Crystal & Symmetry & System & Method & Remark & Mean electron mass [m_e] \\
\hline
C6H8O4 & P1 & at 2 gigapascals & r²SCAN & doubtful & 2.56 \\
ilmenite-type ZnTiO3 & - & uniaxially strained by +1% along [0001], zero transverse strain & revTPSS & - & 2.76 \\
Mo4S5Se2Te & P3m1 & - & GFN1-xTB (tight binding) & doubtful: it relaxed to a cell whose proportions differ from the given one's by over 8% & 0.86 \\
PdSiSe3 & C2/m & uniaxial strain ε = -1% along [100] & rev-vdW-DF2 & - & 0.32 \\